{"formula": "am-InGaZnO4", "case": "Ga atom (bonded to 6 O; 3.46 Å from the defect) at interstitial H (charge -1; as H on metal; nearest metals Zn at 1.6 Å, Zn at 1.7 Å, In at 3.2 Å, In at 3.2 Å and Ga at 3.3 Å)", "xc": "r2SCAN meta-GGA", "remark": "such values missed their lab check; a learned potential made the glass; usually not the lowest form at this charge", "gallium-71 quadrupolar coupling C_Q [MHz]": 8.8, "quadrupolar asymmetry": 0.61}